First-principles data

formula & system & functional & remark & BE(O 1s) relative to E$_{vac}$ of the surface prior to adsorption (single-line experimental calibration) [eV] & ΔE$_B$(O 1s) relative to the substrate line [eV] & initial-state component of the O 1s binding energy shift with respect to the substrate line [eV] & final-state (screening) contribution to the O 1s binding energy shift from the substrate line [eV] \\
\hline
α-cristobalite SiO$_2$(101) with 4.9 Q³ silanols/nm² & surface O atom (bonded to H and Si, and to Ru of the adsorbate; donating an H bond to O; 0.1 Å below the adsorbate-free surface's top heavy atom) beside the adsorbed product of the step O-H* + Ru(EtCp)(dmpd) → O-Ru(dmpd)* + EtCpH (dmpd = 2,4-dimethylpentadienyl), adsorbed at a surface density of 0.61 × 10¹⁴ per cm² & r2SCAN ΔSCF on r2SCAN+rVV10 geometries & its lab check passed, but had no case like this; the product may have lower forms & 538.95 & 0.98 & 0.93 & 0.05 \\